First-principles data

monoclinic YIn7Se20 (No. 8) by r2SCAN+rVV10 -> theoretical density 5.25 g/cc, energy relative to competing phases 83 meV atom⁻¹, cohesive energy of the solid 3.28 eV/atom
1H-CaAlSi (P-6m2) by DFT (r2SCAN) -> theoretical density 2.36 g/cc, energy relative to competing phases -3 meV atom⁻¹, cohesive energy of the solid 3.89 eV/atom, D(EF) 0.32 per eV per atom
monoclinic NaCuTe2 (No. 14) by r2SCAN+rVV10 -> theoretical density 5.41 g/cc, energy relative to competing phases 34 meV atom⁻¹, cohesive energy of the solid 3.01 eV/atom
orthorhombic YZn3P3 (No. 63) by DFT (r2SCAN) -> theoretical density 4.65 g/cc, cohesive energy of the solid 3.42 eV/atom
monoclinic Y7V8MoO32 (No. 5) by r2SCANh -> theoretical density 4.94 g/cc, energy relative to competing phases 73 meV atom⁻¹
YBiTe3 (R3m) by r2SCAN+rVV10 -> theoretical density 6.52 g/cc, energy relative to competing phases 26 meV atom⁻¹, cohesive energy of the solid 3.81 eV/atom; vs experimental value: YBiTe3 (Bi2Te2S type, R-3m): density 6.78 g/cm³ (directly measured density)
L12 VPd3 by DFT (r2SCAN) -> theoretical density 10.55 g/cc, energy relative to competing phases -6 meV atom⁻¹, cohesive energy of the solid 4.52 eV/atom
Na2ICl (R-3m) by DFT (r2SCAN) -> theoretical density 3.12 g/cc, energy relative to competing phases 36 meV atom⁻¹, cohesive energy of the solid 2.93 eV/atom
weberite-type Ho3TaO7 by DFT (r2SCAN) -> theoretical density 9.09 g/cc, energy relative to competing phases -6 meV atom⁻¹
wurtsalt ZnZrN2 by r2SCAN+rVV10 -> theoretical density 6.29 g/cc, energy relative to competing phases -53 meV atom⁻¹, cohesive energy of the solid 5.49 eV/atom
cubic Pd6CuTe (No. 225) by DFT (r2SCAN) -> theoretical density 11.20 g/cc, energy relative to competing phases 72 meV atom⁻¹, cohesive energy of the solid 3.96 eV/atom, D(EF) 0.92 per eV per atom
Zn15OsO16 (P1) by DFT (r2SCAN) -> theoretical density 6.18 g/cc, energy relative to competing phases 133 meV atom⁻¹, cohesive energy of the solid 3.81 eV/atom
Mg2SeS (R-3m) by DFT (r2SCAN) -> theoretical density 3.50 g/cc, energy relative to competing phases 20 meV atom⁻¹, cohesive energy of the solid 3.78 eV/atom
cubic CaZrO3 (Pm-3m), no spin by DFT (r2SCAN) -> theoretical density 4.28 g/cc, cohesive energy of the solid 6.66 eV/atom; vs experimental value: CaZrO3 (perovskite type, Pnma): density 4.621 g/cm³ (X-ray cell volume)
orthorhombic TiGeO4 (No. 65) by DFT (r2SCAN) -> theoretical density 5.15 g/cc, energy relative to competing phases 14 meV atom⁻¹, cohesive energy of the solid 5.85 eV/atom
orthorhombic Lu3SbO7 (No. 63) by DFT (r2SCAN) -> theoretical density 9.08 g/cc, energy relative to competing phases -27 meV atom⁻¹, cohesive energy of the solid 6.42 eV/atom
ErMoB3 (P21/m) by DFT (r2SCAN) -> theoretical density 8.69 g/cc, energy relative to competing phases -38 meV atom⁻¹, D(EF) 0.21 per eV per atom
trigonal In2CrTe4 (No. 164) by optB86b-vdW -> theoretical density 5.74 g/cc, energy relative to competing phases 57 meV atom⁻¹, D(EF) 0.36 per eV per atom
hexagonal TmMgAu (No. 189) by DFT (r2SCAN) -> theoretical density 9.92 g/cc, energy relative to competing phases -36 meV atom⁻¹, D(EF) 0.65 per eV per atom
orthorhombic ThScGe4 (No. 38) by DFT (r2SCAN) -> theoretical density 7.47 g/cc, energy relative to competing phases 39 meV atom⁻¹, cohesive energy of the solid 4.84 eV/atom, D(EF) 0.32 per eV per atom
hexagonal BaSrCaIn6O12 (No. 174) by DFT (r2SCAN) -> theoretical density 6.75 g/cc, energy relative to competing phases 12 meV atom⁻¹, cohesive energy of the solid 4.81 eV/atom
tetragonal Pd4Au (No. 87) by DFT (r2SCAN) -> theoretical density 13.39 g/cc, energy relative to competing phases 4 meV atom⁻¹, cohesive energy of the solid 4.01 eV/atom, D(EF) 1.21 per eV per atom
C4H4O3N2 (P212121) by r2SCAN+rVV10 -> theoretical density 1.75 g/cc, energy relative to competing phases 154 meV atom⁻¹, cohesive energy of the solid 5.03 eV/atom
monoclinic Zr8C3N2 (No. 12) by r2SCAN+rVV10 -> theoretical density 6.52 g/cc, energy relative to competing phases 28 meV atom⁻¹, cohesive energy of the solid 7.37 eV/atom, D(EF) 0.36 per eV per atom